Simulation summary

At the transition-state theory on optB88-vdW//r2SCAN+rVV10 level, the reaction RuO4 → RuO3* + O* on disordered RuO2 on Ru(0001) with an OH density of 3.8 nm⁻² (ruthenium native-oxide model) (1.57 nm² slab cell, gas phase at 10 Pa) (remark: r2SCAN+rVV10 missed its lab check on sticking probabilities; a structure isn't fully relaxed; includes a rearrangement of the surface; its electronic state is in doubt; one patch of a glass that a learned potential made; the product can fall back, so it assumes a further step that takes 1 s; with estimated vibrations) shows a log10 of the net turnover frequency in s⁻¹ at 150 °C, neglecting competing reactions of -4.9, a log10 of the net turnover frequency in s⁻¹ at 250 °C, neglecting competing reactions of -4.1, a log10 of the net turnover frequency in s⁻¹ at 350 °C, neglecting competing reactions of -3.7 and a log10 of the net turnover frequency in s⁻¹ at 450 °C, neglecting competing reactions of -4.9.
At the LDA level, Pca2_1 ZrO2:Sn with 3.12% Sn on the cation sublattice and 1.56% uncompensated O vacancies on the O sublattice (zero stress, single Zr31SnO63 SQS, homogeneous polarization switching via the tetragonal phase) (remark: the same calculation in r2SCAN+rVV10 missed its lab check; real films switch at far lower fields) shows a theoretical intrinsic coercivity from the steepest slope of the polarization-reversal path, forward of 8.6 MV/cm and a homogeneous-switching coercive field from the path's steepest slope, backward of 6.8 MV/cm.
According to LAK, orthorhombic GaPdLu [Pnma] (r2SCAN cell and atomic positions, with c > a > b) has a G/A (ballistic) across (111) of 0.570 ×10¹⁵ S/m².
At the PBEsol level, orthorhombic CoYGe2 [Cmcm] (after r2SCAN structural relaxation, unit cell with c < a < b) shows a G/A (ballistic) across (001) of 0.701 ×10¹⁵ S/m², a G/A (ballistic) across (100) of 0.603 ×10¹⁵ S/m², a G/A (ballistic) across (010) of 0.314 ×10¹⁵ S/m², a G/A (ballistic) across (110) of 0.592 ×10¹⁵ S/m², a G/A (ballistic) across (101) of 0.667 ×10¹⁵ S/m² and a G/A (ballistic) across (011) of 0.687 ×10¹⁵ S/m².
At the r2SCAN level, the v_O–v_O pair in m-ZrO2 (charge 0, on the O site with 4 Zr at 2.15 to 2.27 Å, atom: Zr with 5 O at 2.04 to 2.22 Å, 2.2 Å from the defect) (remark: the vacancy's electrons may be shared out unevenly) shows a ground-state Bader charge of Zr of 1.90 e and a Bader charge difference Δq of Zr (defective minus pristine crystal) of -0.76 e.
At the RPBE ΔSCF on r2SCAN+rVV10 geometries level, an S atom (bonded to 2 C, and to Ru of the surface) of intact adsorbed thiophene on 0.25 ML O(hcp)/Ru(0001)-(2×2) (surface coverage 0.99 nm⁻²) (remark: its lab check passed, but had no case like this; partly dissociated, with a bond stretched by over 18%; a bond of the surface opens) shows a S 2p3/2 core-level binding energy (CLBE, Fermi-level reference, aligned to one measured peak) of 162.47 eV.
At the r2SCAN ΔSCF level, an O atom (neighbours Ga at 1.84 Å (which has 4 O), In at 2.09 Å (4 O), In at 2.14 Å (5 O); 2.75 Å from the defect) at an O vacancy (charge +2; the missing O was bonded to 2 In and 1 Ga; nearest metals In at 2.1 Å, In at 2.3 Å, Ga at 2.7 Å, Ga at 3.3 Å and Ga at 3.9 Å) in a-InGaZnO4 (low density, 4.75 g/cc) (remark: not checked against measurements; a learned potential made the glass; without the cell's charged background, about 0.2 eV higher per unit of positive charge) shows an O 1s XPS binding energy shift vs. the mean over O atoms in the defect-free film of 0.19 eV.
At the HSE06 on r2SCAN geometries level, an O atom (bonded to 3 In and 1 Zn; 2.99 Å from the defect) at an O vacancy (charge +2; the missing O was bonded to 2 In and 2 Zn; nearest metals Zn at 2.3 Å, In at 2.5 Å, In at 2.7 Å, Zn at 3.1 Å and Zn at 3.2 Å) in amorphous In-Zn oxide (In:Zn = 1:1) (remark: such values missed their lab check; a learned potential made the glass) shows a C_Q(¹⁷O) of -2.40 MHz.
According to r2SCAN+rVV10 on rescaled rev-vdW-DF2 geometries, subsurface interstitial F under the Cu(111) surface (2.0 F atoms/nm², most stable site up to 2.15 Å deep) (remark: the same calculation in rev-vdW-DF2 missed its lab check on pure metals) has an E_abs of F (gas ref. HF − 0.5 H2, exothermic negative) of 2.44 eV and a relative energy vs. surface F of 2.94 eV.
At the ωB97M-V/SMD//B3LYP-D4 level, OH⁻-induced splitting of Si(OH)3-OSiH3 (SiO2 model cluster) at its Si–O bond under aqueous conditions (explicit solvation by 2 further H2O, 1 mol dm⁻³ etchant, by an associative mechanism) (remark: this method missed its lab check) shows an overall free-energy barrier ΔG‡ (25 °C, largest climb from the reactants or any earlier minimum) of 49.3 kJ/mol, a log10 of the pseudo-first-order Eyring rate constant per bond in s⁻¹ at 25 °C and 1 mol/L etchant of 4.2 and a log k2 (Eyring, per bond, k2 in M⁻¹ s⁻¹, 25 °C, infinite dilution) of 8.6.
According to PBEsol, the band of the symmetric C-H stretch of CH3 bonded to O (one mode per cell) at the reacting site after the step O-H* + Hf(MeCp)2Me(OMe) → O-Hf(MeCp)2(OMe)* + CH4 on hydroxylated (0001) surface of α-Al2O3 at a bridging OH coverage of 15.3 nm⁻² (computational cell 1.4 nm² in area) (remark: not checked against measurements; the product may have lower forms; rough, from few k-points) has an IR intensity per cell summed over both in-plane directions of 170 km/mol.
According to transition-state theory on ωB97M-V//PBE0-D3(BJ), the gas-phase reaction TaF5 + H2 → TaHF4 + HF (remark: not checked against measurements; the saddle lies below the separated products) has a log10 of the pseudo-first-order rate constant in s⁻¹ at 100 Pa of co-reactant and 200 °C of -12.2, a log10 of the pseudo-first-order rate constant in s⁻¹ at 100 Pa of co-reactant and 300 °C of -9.3 and a log10 of the pseudo-first-order rate constant in s⁻¹ at 100 Pa of co-reactant and 400 °C of -7.3.
According to HSE06 on r2SCAN+rVV10 geometries, a free-standing (001) film of 8 cation layers cut from polar orthorhombic (Pca21) HfO2 (polar axis c, with 2 H2O taken up on each face and 1 × (H⁺ taken off on the positive face and H⁺ added on the negative face) per 26 Å² cell) (remark: not checked against measurements; sensitive to the arrangement of H; the k-mesh can miss a band edge) has an E_vac − E_CBM(bulk) at the positive polar face of 0.79 eV and an electron affinity from the bulk CBM at the negative polar surface of -0.30 eV.
According to HSE06, interstitial Ni in zinc-blende InP [F-43m] (with the pure elements as reservoirs) (remark: a lower state may be missing; a hybrid suits this metal reservoir poorly; not checked against measurements) has a formation energy (EF = Eg/2) of 0.85 eV, a defect charge state q (EF at midgap) of 1 e, a formation energy in the +1 charge state with the Fermi level at the valence band maximum of 0.14 eV and a formation energy in the 0 charge state with the Fermi level at the valence band maximum of 1.19 eV.
According to PBEsol (partly with r2SCAN force constants) + T-matrix and Boltzmann transport, a N_O center in wurtzite ZnO (charge state -1, free-carrier scattering neglected, defect concentration 1 × 10²⁰ cm⁻³) (remark: the same calculation in r2SCAN missed its lab check on dopants that give free carriers; the defect's scattering is probably a little low) has a κ_lat perpendicular to c at 300 K of 42.8 W m-1 K-1 and a c-axis lattice thermal conductivity κL at 300 K of 46.2 W m-1 K-1.
According to r2SCAN+rVV10//rev-vdW-DF2, CH3N surface species on a RuAl(100) slab with aluminum termination (remark: the same calculation in rev-vdW-DF2 missed its lab check) has a ΔEf (vs. CH4(g), NH3(g), H2(g)) of 0.89 eV.
At the r2SCAN level, polar orthorhombic ZrO2 with Ce substituting for 6.25% of the cations ((001)-oriented film, ε = 0% (biaxial), one Zr30Ce2O64 special quasirandom structure, monodomain, x1 along the long cell axis, x3 along P referenced to fluorite) (remark: not checked against measurements) shows a second-order elastic constant C44 of 83 GPa, a second-order elastic constant C55 of 78 GPa and a second-order elastic constant C66 of 114 GPa.
At the transition-state theory on rev-vdW-DF2//r2SCAN+rVV10 level, the etch step (*Ge)(*Si)(*SiCl)GeCl + HCl(g) → (*Ge)(*SiCl)GeCl2 + *SiH (HCl breaking the Ge-Si back bond) on Si0.5Ge0.5(100)-2×1 with one Cl saturating the dangling bond of each dimer atom (at the Ge that starts bonded to Cl at 2.16, Si at 2.41, Si at 2.47 and Ge at 2.44 Å, whose 2.41 Å bond breaks, 1.22 nm² cell) (remark: r2SCAN+rVV10 missed its lab check on barriers; a higher saddle may lie on the way; a lower path may exist; one random arrangement of the alloy; other bonds change too) shows a log10 of the rate of passage through the TS in s⁻¹ per free site from the gas-phase reactant at 1 Torr and 25 °C of -23.0, a log10 of the rate of passage through the TS in s⁻¹ per free site from the gas-phase reactant at 1 Torr and 250 °C of -12.0, a log10 of the rate of passage through the TS in s⁻¹ per free site from the gas-phase reactant at 1 Torr and 600 °C of -6.0 and a log10 of the elementary-step rate constant in s⁻¹ from the adsorbed state at T = 25 °C of -16.5.
At the HISS level, interstitial-type H defect near the boundary of non-crystalline Al2O3 on non-crystalline InGa3Zn2O8 (0.6 Å inside a-Al2O3 from interface 1, O coordination number 1 (q = +1) and 2 (q = -1)) (remark: one site in one model; shallow levels aren't counted) shows a stable charge state across the a-InGa3Zn2O8 band gap of 1 e.
According to harmonic transition-state theory on rev-vdW-DF2, SiCl3(ads) → SiCl2(ads) + Cl(ads) on Si-terminated CoSi2(111) (remark: this method missed its lab check on barriers) has a log10(kf/s⁻¹) at 200 °C of 9.0, a log10(kf/s⁻¹) at 300 °C of 9.6, a log10(kf/s⁻¹) at 400 °C of 10.1 and a log10(k_rev/s⁻¹) at 300 °C, per site at unit coverages of 10.2.
According to RPBE//rev-vdW-DF2, the decomposition of surface-bound C2H5 to surface-bound C2H4 and hydrogen adatom on Ir(211) (remark: not checked against measurements) has an energy of reaction with all species adsorbed separately of -0.59 eV.
According to optB88-vdW//rev-vdW-DF2, adsorbed SiH2F2 on the Si-terminated (011) facet of PtSi (axes chosen so that b < a < c) (remark: the same calculation in rev-vdW-DF2 missed its lab check) has an adsorption energy (negative values indicate binding) of -0.31 eV and a ΔEf (vs. HF(g), SiH4(g), H2(g)) of -2.89 eV.
According to r2SCAN, a defect of charge +2 consisting of holes self-trapped as a peroxide in an amorphous oxide of indium, gallium and zinc in the atomic ratio 1:4:1 (VBM-site average) (remark: a learned potential made the glass; not checked against measurements, and a related check on crystals missed) has a (+2/0) thermodynamic transition level below the conduction band edge of 1.83 eV and a (+2/0) thermodynamic transition level above the valence band edge of -0.06 eV.
According to r2SCAN+rVV10, (Ca, Zr)-codoped w-AlN with Ca on 8.33% and Zr on 8.33% of cation sites ((0001) film, +1% biaxial strain, one Al40Ca4Zr4N48 SQS) (remark: this method missed its lab check) has an in-plane optical dielectric constant (perpendicular to c) of 4.70 and a high-frequency dielectric constant parallel to the c axis of 4.91.